{"formula": "Mo4Cr5", "sg": "I4/mmm, No. 139", "xc": "SevenNet-0 (machine-learned potential)", "remark": "without LO-TO splitting", "highest Γ-point phonon frequency [1/cm]": 256}
{"formula": "rock-salt CaO", "sg": "Fm-3m", "case": "Ge substituting for O, 12.5% Ge", "xc": "HSE06", "theoretical occupied-unoccupied gap [eV]": 0.000, "total magnetization of the cell [μB]": 2, "largest atomic spin magnetic moment [μB]": 0.749}
{"formula": "Cs4FeO3", "sg": "P-1, No. 2", "case": "substitutional Ga on the Fe site, 1 in every 4 substituted", "xc": "r2SCAN+rVV10", "total magnetization of the cell [μB]": 13, "largest atomic spin magnetic moment [μB]": 3.300}
{"formula": "Y3Co2Sn3", "sg": "P-1", "case": "Bi substituting for Sn (3-fold site), 1 in 12", "xc": "HSE12", "near-Fermi-level density of states (DOS, window half-width ≈ 0.4 eV) [states/eV per atom]": 0.396}
{"formula": "V4CrMn3(110) surface", "sg": "P4/mmm, No. 123", "case": "slab thickness = 10.1 Å", "xc": "r2SCAN", "theoretical electronic band gap [eV]": 0.00}
{"formula": "IrRh2In4(10-11) surface", "sg": "R-3m, No. 166", "case": "slab thickness = 11.5 Å", "xc": "SCAN+rVV10", "near-Fermi-level density of states (DOS, window half-width ≈ 0.2 eV) [states/eV per atom]": 0.575}
{"formula": "Cs4RuO4", "sg": "I4/m", "case": "(001) surface, 5.9 Å film", "xc": "PET-OMat-S (machine-learned potential)", "remark": "not the ground state", "specific surface energy [J/m²]": 0.10}
{"formula": "Ta2Pd3", "sg": "I4/mmm", "case": "W substituting for Ta, 1 in 10", "xc": "r2SCAN", "near-Fermi-level density of states (DOS, window half-width ≈ 0.4 eV) [states/eV per atom]": 0.649}